{"compound": "clean W(110)", "system": "reaction HfCp(NMe2)3 → C11H22HfN3* + H* (by C-H scission; HfCp(NMe2)3 = (cyclopentadienyl)tris(dimethylamido)hafnium) at a full inhibitor layer of ethanol (bound by EtOH → C2H5O* + ½ H2; 6.7 per nm²), less one molecule per cell,, surface cell area 1.48 nm², p = 10 Pa", "method": "transition-state theory on rev-vdW-DF2//r2SCAN+rVV10", "remark": "not checked against measurements; a product has no bond to the surface, and might desorb; the inhibitors move aside, over an unknown barrier; the reference layer relaxed to a lower form; with estimated vibrations", "decadic logarithm of the reverse reaction rate constant, k in s⁻¹, at 250 °C": 1.7}
{"compound": "a shorted capacitor of wurtzite Al0.67Sc0.33N (0001) between Al(111) electrodes", "system": "8 cation planes thick, ordered alloy with zigzag chains of the rarer cation, fcc Al strained to fit the film, abrupt single-domain model, with 1/3 N removed for each outermost cation at its top interface, polarized toward the top interface", "method": "LDA on r2SCAN+rVV10 geometries", "remark": "not checked against measurements; an electrode reconstructed; an electrode reconstructed in the reference capacitor; includes any change in the interface's reconstruction", "energy change from the stoichiometric interface (relative to N2 at 0 K, uncorrected) [eV per N removed]": 4.07}
{"compound": "freestanding anatase (I41/amd) TiO₂ (001) slab with 6 cation layers", "system": "lateral cell dimensions optimized, as-cut areas used, no adsorbates", "method": "r2SCAN+rVV10", "remark": "not checked against measurements", "distance between cation planes 1 and 2, counting inward from the surface (average of top and bottom faces) [angstrom]": 2.359, "distance between cation planes 2 and 3, counting inward from the surface (average of top and bottom faces) [angstrom]": 2.663, "distance between cation planes 3 and 4, counting inward from the surface (average of top and bottom faces) [angstrom]": 2.401}
{"compound": "wurtzite aluminium nitride", "system": "W_Al defect, atoms exchanged with reservoirs of the pure elements", "method": "r2SCAN with HSE06 band edges", "remark": "not checked against measurements", "midgap formation energy [eV]": 5.30, "most stable charge state with the Fermi level at midgap [e]": 1}
{"compound": "underdense amorphous InGaZnO₄ of density 5.24 g/cm³", "system": "O atom (bonded to 1 In, 1 Ga and 1 Zn; 4.00 Å from the defect) at interstitial H (charge -1; as a hydroxyl; nearest metals Zn at 2.4 Å, Zn at 2.4 Å, Ga at 2.7 Å, In at 3.0 Å and Zn at 3.4 Å)", "method": "DFT (r2SCAN)", "remark": "such values missed their lab check; a learned potential made the glass; metals trap two of the electrons, and in HSE06 such forms are almost never as stable as charge +1; includes a lasting rearrangement of the glass", "¹⁷O quadrupolar coupling constant C_Q [MHz]": 6.00, "asymmetry parameter η of the electric field gradient tensor": 0.23}
{"compound": "beta-trisilicon tetranitride", "system": "Bi_Si defect, total spin moment of 1 μB in the 0 charge state and 0 μB in the -1 charge state, with a metastable structure in the -1 charge state", "method": "DD-r2SCAN", "remark": "one charge is never the lowest (negative U)", "mass-weighted structural difference ΔQ = (Σ mi ΔR_i²)^½ between charge states 0 and -1 [amu^½ Å]": 3.96, "peak atomic displacement for the 0/-1 charge-state pair [angstrom]": 0.27}
{"compound": "Ru(EtCp)2 adsorbed on 4H-SiC(0001), with one H on each top Si atom", "system": "coverage 1.02 per nm², intact", "method": "ωB97M-V//r2SCAN+rVV10", "remark": "not checked against measurements", "adsorption energy (negative if bound) [eV]": -0.75}
{"compound": "O interstitial in amorphous Ga-Zn-O (Ga:Zn = 2:1)", "system": "at a site where it rests at charge 0 as a peroxide ion, with O bonded to Ga at 1.92 Å, Zn at 1.96 Å, and O bonded to Ga at 1.87 Å", "method": "hybrid DFT (HSE06)", "remark": "a learned potential made the glass; not checked against measurements, and a related check on crystals missed; a single hole may be bound too weakly; one site in one model; a lower form of another sort isn't counted", "(0/-) defect level below the bottom of the conduction band [eV]": 1.59, "(-/2-) defect level below the bottom of the conduction band [eV]": 2.09, "(0/-) defect level above the top of the valence band [eV]": 1.15, "(-/2-) defect level above the top of the valence band [eV]": 0.65}
{"compound": "H₂Se adsorbed on the hydrogen-terminated Si₀.₅Ge₀.₅(100) surface with a (2×1) dimer reconstruction and a single H on each dimer atom", "system": "coverage 0.82 × 10¹⁴ cm⁻², molecular state", "method": "r2SCAN+rVV10", "remark": "one random arrangement of the alloy", "adsorption-induced deformation energy of the surface [eV]": 0.01, "deformation energy of the adsorbate [eV]": 0.00, "ΔE_int of the deformed adsorbate and slab [eV]": -0.23, "dispersion component of the adsorption energy from the nonlocal correlation functional [eV]": -0.16, "ΔZPVE upon adsorption [eV]": 0.04, "highest harmonic wavenumber of the adsorbate [cm^-1]": 2413}
{"compound": "elementary step AlCl₂F* → AlClF* + Cl* at the Al/Ni-terminated (110) surface of NiAl", "method": "r2SCAN+rVV10//rev-vdW-DF2", "remark": "this method puts whole depositions too far uphill", "ΔEr (each adsorbed species calculated separately) [eV]": 0.18}
{"compound": "aluminum at a Σ5 (001) twist grain boundary in face-centered cubic iridium", "system": "number of solute atoms per unit GB area = 1.35 nm⁻²", "method": "DFT (PBEsol)", "remark": "the same calculation in r2SCAN missed its lab check", "segregation energy at the most stable site, relative to the most stable site in bulk Ir (negative = bound) [eV]": -0.25}
{"compound": "amorphous In-Ga-Zn oxide (In:Ga:Zn = 5:1:6)", "system": "In atom (bonded to 4 O; 2.84 Å from the defect) at interstitial H (charge +1; as a hydroxyl; nearest metals Zn at 2.5 Å, Zn at 2.6 Å, In at 2.6 Å, In at 2.6 Å and In at 2.8 Å)", "method": "DFT (r2SCAN)", "remark": "not checked against measurements; a learned potential made the glass; without the cell's charged background, about 0.2 eV higher per unit of positive charge; with the core hole its sign may differ", "initial-state In 1s core-level binding energy shift relative to the In average in the defect-free film [eV]": 0.01, "initial-state contribution to the In 1s binding energy shift, referenced to the same atom with no defect present [eV]": 0.03}